Calculated properties

With optB88-vdW//r2SCAN+rVV10, we obtain for the reaction LaCp3 → La(C5H5)2* + C5H5* (LaCp3 = tris(cyclopentadienyl)lanthanum) on amorphous HfO2 with 6.7 OH per nm² (1.19 nm² cell) (remark: not checked against measurements; one patch of a glass that a learned potential made) an energy change from isolated reactants to adsorbed products, surface annealed of -1.47 eV.